Calculated properties

Q: What does r²SCAN give for Mo<sub>2</sub>TaB<sub>2</sub> (P4/mbm)?
A: The N(E) within ~0.4 eV of E<sub>F</sub> is 0.429 states/eV per atom.

Task: estimate the r²SCAN result for a neutral Nb-on-Ag antisite in Nb3Mo3AgAl (R3) (32-atom cell, from the pure elements).
Answer: energy of formation -1.31 eV

Task: estimate the r²SCAN+D3(BJ) result for Al<sub>4</sub>PdRu<sub>3</sub> (Pmmm).
Answer: N(E) within ~0.4 eV of E<sub>F</sub> 0.459 states/eV per atom

Task: estimate the HSE result for the point defect H<sub>i</sub> (q = 0) in Al<sub>4</sub>Au<sub>3</sub>MgCa<sub>2</sub> (P-4m2) (calculated in a cell of 30 atoms).
Answer: N(E) within ~0.4 eV of E<sub>F</sub> 0.392 states/eV per atom

Q: What does r²SCAN+D3(BJ)-ATM give for Al<sub>3</sub>CuY<sub>2</sub> (P3m1)?
A: The formation energy from the elements is -0.48 eV per atom.

Q: What does HSE give for Nb<sub>2</sub>Ti<sub>2</sub>C<sub>3</sub>(001) surface (C2/m) (film thickness 15.8 Å) (remark: doubtful: it includes the strain energy of another functional's geometry)?
A: The surface formation energy is 2.67 J m-2.

Q: What does r²SCAN+SOC give for Al<sub>6</sub>RhIr<sub>5</sub>(010) surface (Cmmm) (film thickness 12.7 Å)?
A: The surface formation energy is 1.97 J m-2.

Q: What does r²SCAN give for the point defect Zn<sub>Fe</sub> in Co<sub>2</sub>FeW (P4/mmm) (on 1 of 8 sublattice sites)?
A: The ΔE<sub>sub</sub> is 0.18 eV.